Calculated properties

Task: estimate the AMSET without the carriers' screening of phonons (r2SCAN's bands fitted to HSE06's, with spin-orbit coupling) result for the cesium lead antimonide CsPbSb in P3m1 (temperature: 600, bands: hse06, carriers: holes, doping: 19).
Answer: μh (AMSET, 600 K) 160 cm²/Vs, hole mobility μh at 600 K along the second-highest-mobility axis (AMSET) 195 cm²/Vs, polar optical phonon (POP) fraction of intrinsic hole scattering at 600 K 85 %, 1/τ_POP (holes, pure crystal, 600 K) 45.6 per ps, μh (p = 10¹⁹ cm⁻³, 600 K, AMSET) 116 cm²/Vs and hole conductivity σp from AMSET (10¹⁹ holes/cm³, 600 K) 193 S/cm

Q: What does Boltzmann equation in r2SCAN give for zinc blende ZnS in F4̄3m (temperature: 300)?
A: The κl,avg at T = 300 K (r²SCAN) is 35.9 W m-1 K-1, the lowest directional κL at 300 K (r2SCAN, phonon BTE) is 35.91 W m-1 K-1, the ratio of κL in the most conductive direction to that in the least conductive at 300 K (Boltzmann transport, r²SCAN) is 1.00, the average frequency-normalised phonon linewidth at 300 K (Boltzmann transport, r2SCAN) is 1.78 % and the ratio of coherence conductivity κc to total lattice thermal conductivity κL at 300 K (BTE with the r2SCAN functional) is 1.08 %.
When ZnS (F-43m) is measured, the thermal conductivity is 27 W/(m K) (m-ZnS grade).